Simulation summary

HISS run on S4SnTe (Pmn21, No. 31), two-dimensional crystal, 2 layers finished: ionisation energy = 6.5 eV
HSE06 run on SrBiAs (C2/c), K substituting for Sr, 1 in 10 (remark: doubtful) finished: electronic DOS in a window of about ±0.4 eV centered on the Fermi energy = 0.265 states/eV per atom
r²SCAN run on NiPt2Y3 (P21/m, No. 11), neutral Pt antisite on the Ni site, 24-atom cell finished: mean radial displacement of the defect's first coordination shell (positive outward) = 0.028 angstrom, displacement d_max of the most displaced host atom = 0.082 angstrom
SOGGA run on AgCu9 (P4/m, No. 83) finished: electronic DOS in a window of about ±0.4 eV centered on the Fermi energy = 0.283 states/eV per atom
HSE06 run on Cd2GaLiSe4 (I-4, No. 82), Zn at the Li position, 1 in 4 finished: substitution energy E_sub = 2.2 eV
PET-OMat-S (machine-learned potential) run on FeSbSe (P21/c) finished: volume per atom = 18 Å^3/atom
r²SCAN run on AuCu2NiSn2(1 0 0) slab (C2/m, No. 12), 6.5 Å film finished: vacuum work function = 4.5 eV
LDA run on Ti3Zn2Ga (P4/mmm), (110) surface, 7.9 Å film finished: vacuum work function = 3.7 eV
PET-OMat-S (machine-learned potential) run on Ag2InGaTe4 (I-42m), neutral Ga-on-Ag antisite, 32-atom cell, from the pure elements finished: ΔE_f = 0.5 eV
r²SCAN run on BaF6Mo, thin (11-20)-oriented layer, about 11 Å thick (on the ordered crystal's own axes) finished: ionisation energy = 5.5 eV
r²SCAN run on Zr5FeSb3 (P63/mcm), Bi substituting for Sb, 1 in 12 (remark: doubtful) finished: net spin magnetization integrated over the cell = 6.562 μ_B
r2SCAN+SOC run on Cu2GaY4Zn (R-3m, No. 166), Ge at the Ga position, 1 in 4 finished: electronic DOS in a window of about ±0.4 eV centered on the Fermi energy = 0.686 states/eV per atom
PBEsol run on Y2Ni4GeSb3 (P-4m2), Bi substituting for Sb (4-fold site), 1 in 12 finished: substitution energy E_sub = 1.0 eV
MACE-MPA-0 (machine-learned potential) run on CrPtNi3 (C2/m), (010) surface, 5.4 Å film finished: surface formation energy = 2.3 J/m^2
r²SCAN run on ordered Ta0.5Nb2.5Cd2 (Cmmm, No. 65) finished: mean separation ⟨d⟩ between niobium and its 8 closest neighbors = 2.873 angstrom
vdW-DF2 run on N18Nb17Re (R3m, No. 160) finished: electronic DOS in a window of about ±0.4 eV centered on the Fermi energy = 0.185 states/eV per atom
PBEsol run on FePt2Zn(1 1 0) slab (P4/mmm, No. 123), 7.8 Å film finished: electronic DOS in a window of about ±0.2 eV centered on the Fermi energy = 0.714 states/eV per atom, max. atomic spin moment m_s = 3.137 μ_B
HSE06 run on ordered AlP0.75As0.25 (Amm2, No. 38), neutral P vacancy (site 1 of 4), 32-atom cell, from the pure elements (remark: doubtful: it includes the strain energy of another functional's geometry) finished: ΔE_f = 4.7 eV
LDA run on At3Cd (C2, No. 5) finished: calculated largest energy gap near the Fermi level = 1.300 eV, calculated gap between the highest occupied and lowest unoccupied levels = 1.300 eV
TASK run on LaZr8(0 0 1) slab (I4/mmm, No. 139), 9.0 Å film finished: vacuum work function = 3.0 eV
PET-OMat-S+D3(BJ) (machine-learned potential) run on Al5As4Bi (I-4, No. 82) finished: volume per atom = 24 Å^3/atom
r²SCAN run on MoSTe3Ti (P3m1, No. 156), Ta at the Ti position, 1 in 4 finished: net spin magnetization integrated over the cell = 1.043 μ_B, max. atomic spin moment m_s = 0.208 μ_B
PBEsol run on AgCu6Ir (P4/mmm, No. 123) finished: electronic DOS in a window of about ±0.4 eV centered on the Fermi energy = 0.622 states/eV per atom
r²SCAN run on InSb2Te4, neutral In vacancy in a sheet, 28-atom cell finished: electronic DOS in a window of about ±0.4 eV centered on the Fermi energy = 0.272 states/eV per atom